Simulation summary

phonons alone in PBEsol, at 300 K run on KC₃ in P-3m1, trigonal finished: electron mean free path λ (300 K) = 16.8 nm
phonons alone in PBEsol, at 300 K run on cubic perovskite BaMoO₃ finished: electron mean free path λ (300 K) = 11.7 nm
phonons alone in PBEsol, at 300 K run on AuCu3-type ScIn₃ in Pm-3m, cubic finished: electron mean free path λ (300 K) = 8.6 nm
phonons alone in PBEsol, at 300 K run on Pd₄Cu₃In in Im-3m, cubic finished: electron mean free path λ (300 K) = 47.9 nm
phonons alone in PBEsol, at 300 K run on Sr₂PtH₆ in Fm-3m, cubic finished: electron mean free path λ (300 K) = 3.4 nm
phonons alone in PBEsol, at 300 K run on Sc3SnC in Pm-3m finished: electron mean free path λ (300 K) = 8.6 nm
phonons alone in PBEsol, at 300 K run on Ni₃CdBiS₂ in R-3m, rhombohedral finished: electron mean free path λ (300 K) = 7.8 nm
phonons alone in PBEsol, at 300 K run on SrCoSi in P4/nmm finished: electron mean free path λ (300 K) = 11.0 nm
phonons alone in PBEsol, at 300 K run on BaPt₂ in Fd-3m, cubic finished: electron mean free path λ (300 K) = 8.2 nm
phonons alone in PBEsol, at 300 K run on V2C in Pnnm finished: electron mean free path λ (300 K) = 6.4 nm
phonons alone in PBEsol, at 300 K run on Th2As3S in P4mm finished: electron mean free path λ (300 K) = 7.9 nm
phonons alone in PBEsol, at 300 K run on SrNi₂Si in P6₃/mmc, hexagonal finished: electron mean free path λ (300 K) = 8.6 nm